Simulation summary

Crystal & Symmetry & Case & Functional & Remark & Highest-frequency Γ mode without LO–TO splitting [1/cm] \\
\hline
Ag4S3 & R-3m & - & PET-OMat-S (machine-learned potential) & without LO-TO splitting & 183 \\
InGa3Se4 & P3m1 & - & PET-OMAD-S+D3(BJ) (machine-learned potential) & without LO-TO splitting & 300 \\
AlRu3 & Fm-3m & - & MACE-MPA-0 (machine-learned potential) & without LO-TO splitting & 251 \\
Al2CoNi & P4/mmm & under 1.5 GPa pressure & PET-OMAD-S (machine-learned potential) & without LO-TO splitting & 379 \\